First-principles data

According to r2SCAN+rVV10, PdMnSeS3 in Cm (on the lattice of MnNiSeS3) has an electronic DOS in a window of about ±0.2 eV centered on the Fermi energy of 0.282 states/eV per atom, a spin polarisation of the electronic states near the Fermi level of -5.92 % and a maximum local spin moment of 2.997 Bohr magnetons. At the LDA level, PuGa intermetallic in I4/mmm (+2.25% uniaxial strain along [110], other dimensions held) (remark: doubtful: it relaxed to a cell whose proportions differ from the given one's by over 8%) shows an electronic DOS in a window of about ±0.2 eV centered on the Fermi energy of 1.985 states/eV per atom, a spin polarisation of the electronic states near the Fermi level of 61.85 %, a maximum local spin moment of 4.660 Bohr magnetons, a strain energy per atom of 3.573 meV atom⁻¹ and an applied uniaxial stress (σ > 0 for tension) of 2.510 GPa. According to rSCAN, Sc2Rh4PbAl in P4/mmm has an electronic DOS in a window of about ±0.2 eV centered on the Fermi energy of 0.293 states/eV per atom. According to LDA, LiYbRhSb in F-43m has an electronic DOS in a window of about ±0.2 eV centered on the Fermi energy of 4.228 states/eV per atom, an average vF of 0.571 10⁵ m/s and a maximum local spin moment of 0.000 Bohr magnetons. At the r2SCAN level, CdBiP in C2 shows an electronic DOS in a window of about ±0.2 eV centered on the Fermi energy of 0.026 states/eV per atom. According to r2SCAN+rVV10, ZrPt2S3Te3 in P3m1 has an electronic DOS in a window of about ±0.2 eV centered on the Fermi energy of 0.334 states/eV per atom. According to r2SCAN, ordered Hf0.5Zr0.5TaN2 in R3m has an electronic DOS in a window of about ±0.2 eV centered on the Fermi energy of 0.371 states/eV per atom. According to r2SCAN, Ba3In2Bi4 in C2/m has an electronic DOS in a window of about ±0.2 eV centered on the Fermi energy of 0.151 states/eV per atom. At the r2SCAN level, the gold silver fluoride AuAgF5 in P-1 shows an electronic DOS in a window of about ±0.2 eV centered on the Fermi energy of 0.099 states/eV per atom. According to LDA, MoPSb in Cmc21 (-1.6% biaxial strain in the (100) plane) has an electronic DOS in a window of about ±0.2 eV centered on the Fermi energy of 0.249 states/eV per atom. At the r2SCAN-L level, Mn2CoAl3 in P4/mmm (+3% biaxial strain in the (001) plane) shows an electronic DOS in a window of about ±0.2 eV centered on the Fermi energy of 0.517 states/eV per atom, a spin polarisation of the electronic states near the Fermi level of -58.72 % and a maximum local spin moment of 2.057 Bohr magnetons. According to OFR2, the copper silicide Cu4Si in I4/m (+0.5% uniaxial strain along [110]) has an electronic DOS in a window of about ±0.2 eV centered on the Fermi energy of 0.257 states/eV per atom. According to OFR2, HfZrB4 in P6/mmm (-1% biaxial strain in the (10-10) plane) has an electronic DOS in a window of about ±0.2 eV centered on the Fermi energy of 0.102 states/eV per atom, a strain energy per atom of 4.117 meV atom⁻¹ and an average in-plane normal stress (+ tensile, − compressive) of -6.343 GPa. According to OFR2, CoRh intermetallic in Pnma has an electronic DOS in a window of about ±0.2 eV centered on the Fermi energy of 1.468 states/eV per atom, a spin polarisation of the electronic states near the Fermi level of 11.97 % and a maximum local spin moment of 1.874 Bohr magnetons. According to HSE06, W in Fd-3m (+2.25% biaxial strain in the (001) plane) has an electronic DOS in a window of about ±0.2 eV centered on the Fermi energy of 0.748 states/eV per atom. According to r2SCAN, CaSn3 in Pm-3m (remark: doubtful) has an electronic DOS in a window of about ±0.2 eV centered on the Fermi energy of 0.309 states/eV per atom and an average vF of 5.523 10⁵ m/s. According to r2SCAN, CrNi7 intermetallic in Fm-3m has an electronic DOS in a window of about ±0.2 eV centered on the Fermi energy of 1.226 states/eV per atom, a spin polarisation of the electronic states near the Fermi level of -27.85 % and a maximum local spin moment of 2.772 Bohr magnetons. According to r2SCAN, A15 AlNb3 (at 4.5 GPa) has an electronic DOS in a window of about ±0.2 eV centered on the Fermi energy of 1.435 states/eV per atom. According to HSE06, the palladium nickel germanide Pd2NiGe4 in R-3m has an electronic DOS in a window of about ±0.2 eV centered on the Fermi energy of 0.302 states/eV per atom. According to r2SCAN+rVV10, RhCu4Al5 intermetallic in C2/m (+3% biaxial strain in the (010) plane) has an electronic DOS in a window of about ±0.2 eV centered on the Fermi energy of 0.274 states/eV per atom, a strain energy per atom of 20.14 meV atom⁻¹ and an average in-plane normal stress (+ tensile, − compressive) of 7.209 GPa. According to LDA (VWN), LuCoGa5 intermetallic in P4/mmm has an electronic DOS in a window of about ±0.2 eV centered on the Fermi energy of 0.278 states/eV per atom. At the r2SCAN+rVV10 level, MnHf2Se3S3 in Cm (on the lattice of Ti2MnSe3S3) shows an electronic DOS in a window of about ±0.2 eV centered on the Fermi energy of 0.117 states/eV per atom, a spin polarisation of the electronic states near the Fermi level of 62.03 % and a maximum local spin moment of 3.251 Bohr magnetons. At the LDA+SOC level, TiMoMn4 intermetallic in F-43m shows an electronic DOS in a window of about ±0.2 eV centered on the Fermi energy of 1.636 states/eV per atom. According to PBEsol, Au8Ag intermetallic in I4/mmm has an electronic DOS in a window of about ±0.2 eV centered on the Fermi energy of 0.253 states/eV per atom.